Calculations on the (101) surface of strontium tin phosphide (Sr₄SnP) (P4/mmm, No. 123) (17.4-Å-thick slab) with PBEsol yield a density of electronic states g(E) within roughly 0.2 eV on either side of the Fermi level of 0.520 states/eV per atom.

Calculations on the Pu-Ni-In compound Pu₂Ni₂In (P4/mbm, No. 127) with HSE06 (remark: not the ground state) yield a magnetization M of 2.0 μB/atom.

With SOGGA, we obtain for a (110)-oriented film of Rh-Ni-Al compound RhNiAl₂ (thickness: approx. 12 Å) a calculated band gap of 0.0 eV.

With HISS, we obtain for strontium gold germanide (Sr₂AuGe₃) (Fmmm, No. 69) a density of electronic states g(E) within roughly 0.4 eV on either side of the Fermi level of 0.143 states/eV per atom.

With r2SCAN, we obtain for a neutral Se monovacancy in AlCuSeTe (I2₁2₁2₁, No. 24) (32-atom simulation cell) an average outward breathing displacement of the defect's nearest neighbours of 0.147 Å and a largest displacement magnitude among host-lattice atoms of 0.751 Å.

With r2SCAN, we obtain for a neutral Ni monovacancy in Mg-Ni-In compound MgNi₂In (P4/mmm, No. 123) (32-atom simulation cell, with respect to the elemental phases) an energy of formation of 0.1 eV.

Calculations on the (112̄0) surface of gold antimonide (Au₂Sb) (P6₃/mmc, No. 194) (10.4-Å-thick slab) with r2SCAN yield a mean nearest-neighbour (NN) spacing of 2.729 Å, a slab thickness between the outermost nuclei of 8.611 Å and a shortest interatomic distance of 2.688 Å.

With PBEsol, we obtain for TiTa₂Si₃C₆ (P3m1, No. 156) a density of electronic states g(E) within roughly 0.4 eV on either side of the Fermi level of 0.310 states/eV per atom.